{"compound": "densified amorphous SiO2", "system": "one HF molecule, at one cell's lowest site, centred 2.53 Å from the nearest atom of the undisturbed glass, closest contact H to O 1.63 Å", "method": "r²SCAN on r²SCAN+rVV10 geometries", "remark": "not checked against measurements; the glass is a bond-switching model", "insertion energy (from the gas phase, negative when bound) [eV]": -0.30}
{"compound": "amorphous InGaZnO4 generated with a cooling rate of 3 K/ps", "system": "O atom (neighbours In at 2.08 Å (which has 5 O), In at 2.10 Å (4 O), In at 2.17 Å (6 O); 2.85 Å from the defect) at an O vacancy (charge 0; the missing O was bonded to 1 In, 1 Ga and 2 Zn; nearest metals Ga at 1.7 Å, Zn at 1.7 Å, In at 2.6 Å, Zn at 2.8 Å and Ga at 3.7 Å)", "method": "r²SCAN ΔSCF", "remark": "not checked against measurements; a learned potential made the glass", "XPS chemical shift ΔE_b of the O 1s level relative to its mean in the defect-free film [eV]": -0.51}
{"compound": "ZnMe2 adsorbed on Ru(0001), with a full layer of H in fcc hollows", "system": "coverage 0.99 per nm², intact", "method": "rev-vdW-DF2", "remark": "not checked against measurements", "adsorption energy (negative if bound) [eV]": -0.34}
{"compound": "bare Si(100) in the p(2×2) buckled-dimer reconstruction", "system": "surface Si atom (bonded to 3 Si, and to C of the adsorbate; 0.3 Å below the adsorbate-free surface's top heavy atom) beside reacted BMe3 (split into C2H6B (on Si) and CH3 (on Si)), coverage 0.85 per nm²", "method": "r²SCAN+rVV10", "remark": "other products may be lower", "smallest bond length d(Si–Si) [angstrom]": 2.36, "d_max(Si–Si) [angstrom]": 2.43, "surface–adsorbate Si–C bond length [angstrom]": 1.89}